Formula, System, Functional, Remark, EA [eV]
SrBrI, freestanding sheet, PBE+D3(BJ), doubtful, 2.57
Pb2SSe, "sheet, +4% uniaxial strain along a shortest lattice vector, other dimensions held", vdW-DF-cx, doubtful, 3.43
InCl3, "freestanding sheet, fixed InBr3 cell", r2SCAN meta-GGA, -, 4.56
ScSnSbS4, sheet, WC, doubtful, 4.36
In2S3, sheet, PBE+D3, -, 5.72
BiSbGa2Te6, "freestanding sheet, both in-plane lattice constants changed by +3%", WC, doubtful, 4.76
GeTe, "sheet, -1.5% biaxial strain in its plane", SCAN, -, 3.56
ZrSeTe, sheet, DFT-LDA, -, 5.62
BN, "freestanding sheet, both in-plane lattice constants changed by -0.75%", DFT (PBE), -, 1.15
CrPS4, freestanding sheet, DFT (PBE), -, 4.96
Ge5SiP6, "sheet, +4.8% biaxial strain in its plane", DFT (PBEsol), -, 4.48
SnS2, freestanding sheet, HSE06@PBE, -, 4.84